Computed values

Q: What does r2SCAN on r2SCAN+rVV10 geometries give for a Pca2_1 Hf₀.₅Zr₀.₅O₂ (001) slab in vacuum (6 cation layers) (polar axis c, Hf and Zr in alternate planes, 1×2 cell, with 2 × (OH⁻ added on the positive face and H⁺ added on the negative face), doped with 2 Y for Hf and 1 O vacancy per 53 Å² cell, dopants in the outermost cation layer at the polarization's negative face) (remark: the same calculation in r2SCAN+rVV10 missed its lab check; the doped film is only metastable with the dopants in the middle; includes a lasting rearrangement of the host with the dopants in the middle)?
A: The yttrium segregation energy with respect to the slab center (negative values favor segregation) is -0.366 eV per Y.

Q: What does LAK on r2SCAN geometries give for a Zn atom (bonded to 4 O; 2.82 Å from the defect) at interstitial H (charge -1; as a hydroxyl; nearest metals In at 2.4 Å, In at 2.5 Å, Zn at 2.6 Å, Zn at 2.8 Å and Ga at 3.1 Å) in reduced-density amorphous InGaZnO₄ (ρ = 5.24 g cm⁻³) (remark: such values missed their lab check; a learned potential made the glass; metals trap two of the electrons, and in HSE06 such forms are almost never as stable as charge +1; includes a lasting rearrangement of the glass)?
A: The electric quadrupole interaction constant C_Q(⁶⁷Zn) is 19.7 MHz.